LaIrGe2 in Cmcm, (110) facet, La-terminated, with Ge beneath / r2SCAN / work function Φ: 3.20 eV